Computed values

Formula & System & Theory & Remark & Result \\
\hline
NH$_{2}$-terminated α-cristobalite SiO$_{2}$(101) (4.9 NH$_{2}$/nm²) & reaction N-H* + MoOCl4 → N-MoOCl3* + HCl, cell footprint 1.63 nm², gas pressure set to 10 Pa & transition-state theory on rev-vdW-DF2//r²SCAN+rVV10 & not checked against measurements; the adsorbed by-product has given its proton to another atom; the slab has a lower form; the surface is metastable, as it has a lower form & E$_{a}$,des of the gaseous product at 250 °C (Arrhenius) 0.81 eV; log10 of the desorption rate constant of the gaseous product in s⁻¹ at 250 °C 8.7 \\
bare TiN(100) & reaction Ru(EtCp)2 → C14H17Ru* + H* (by C-H scission, on the surface's metal atoms; Ru(EtCp)2 = bis(ethylcyclopentadienyl)ruthenium) at a full inhibitor layer of octylphosphonic acid (bound by OctPO3H2 → PC8H18O3* + ½ H2; 5.0 per nm²), 1.78 nm² cell & r²SCAN+rVV10 & not checked against measurements; from a constrained structure, not a true saddle; its electronic state is in doubt & activation energy E$_{a}$ referenced to the adsorbed state 3.39 eV \\